Computed values

HSE06+MBD-FI (on r2SCAN+U+rVV10's structures, with its gain from restacking) predicts that CrOF (P-3) (scheme: MBD-FI, parts: layers) has an exfoliation energy E_exf from HSE06 with the MBD-FI dispersion correction of 16.6 meV/Å^2.

HSE06+MBD-FI (on r2SCAN+rVV10's structures) predicts that Al4Cr5Se12 (P2/m) (scheme: MBD-FI, parts: layers) has an exfoliation energy E_exf from HSE06 with the MBD-FI dispersion correction of 11.2 meV/Å^2.

HSE06+MBD-FI (on r2SCAN+rVV10's structures) gives AlWO3(OH)3 (P63) (scheme: MBD-FI, parts: layers) an exfoliation energy E_exf from HSE06 with the MBD-FI dispersion correction of 59.8 meV/Å^2.

HSE06+MBD-FI (on r2SCAN+rVV10's structures) gives AlO(OH) (P6_3mc) (scheme: MBD-FI, parts: layers) an exfoliation energy E_exf from HSE06 with the MBD-FI dispersion correction of 130.3 meV/Å^2.

HSE06+MBD-FI (on r2SCAN+rVV10's structures, with its gain from restacking) predicts that Nb5S8F2 (R3m) (scheme: MBD-FI, parts: layers) has an exfoliation energy E_exf from HSE06 with the MBD-FI dispersion correction of 9.7 meV/Å^2.

HSE06+MBD-FI (on r2SCAN+rVV10's structures) gives VO2F·H2O (Pc) (scheme: MBD-FI, parts: layers) an exfoliation energy E_exf from HSE06 with the MBD-FI dispersion correction of 42.7 meV/Å^2.

HSE06+MBD-FI (on r2SCAN+D4's structures) predicts that SbAsO4 (P2_1/m) (scheme: MBD-FI, parts: layers) has an exfoliation energy E_exf from HSE06 with the MBD-FI dispersion correction of 19.4 meV/Å^2.

HSE06+MBD-FI (on r2SCAN+U+rVV10's structures) predicts that Fe3Si4O10(OH)2 (P1) (scheme: MBD-FI, parts: layers) has an exfoliation energy E_exf from HSE06 with the MBD-FI dispersion correction of 10.2 meV/Å^2.

HSE06+MBD-FI (on r2SCAN+U+rVV10's structures) predicts that beta-Ni(OH)2 (scheme: MBD-FI, parts: layers) has an exfoliation energy E_exf from HSE06 with the MBD-FI dispersion correction of 36.0 meV/Å^2.

HSE06+MBD-FI predicts that AlSiS3 (R-3) (scheme: MBD-FI, parts: layers) has an exfoliation energy E_exf from HSE06 with the MBD-FI dispersion correction of 13.6 meV/Å^2.

HSE06+MBD-FI (on r2SCAN+rVV10's structures, with its gain from restacking) gives the indium chromium niobium oxide InCrNbO7 (P-3) (scheme: MBD-FI, parts: layers) an exfoliation energy E_exf from HSE06 with the MBD-FI dispersion correction of 16.2 meV/Å^2.

HSE06+MBD-FI (on r2SCAN+U+rVV10's structures) predicts that Co2O3 (C2/c) (scheme: MBD-FI, parts: layers) has an exfoliation energy E_exf from HSE06 with the MBD-FI dispersion correction of 15.2 meV/Å^2.

HSE06+MBD-FI (on r2SCAN+U+rVV10's structures) gives Co-talc (Co3Si4O10(OH)2) (P-1) (scheme: MBD-FI, parts: layers) an exfoliation energy E_exf from HSE06 with the MBD-FI dispersion correction of 10.0 meV/Å^2.

HSE06+MBD-FI (on r2SCAN+rVV10's structures) gives MgSnO2(OH)2 (C2/m) (scheme: MBD-FI, parts: layers) an exfoliation energy E_exf from HSE06 with the MBD-FI dispersion correction of 63.7 meV/Å^2.

HSE06+MBD-FI (on r2SCAN+rVV10's structures) predicts that the hafnium tantalum selenide HfTaSe4 (P2/m) (scheme: MBD-FI, parts: layers) has an exfoliation energy E_exf from HSE06 with the MBD-FI dispersion correction of 18.4 meV/Å^2.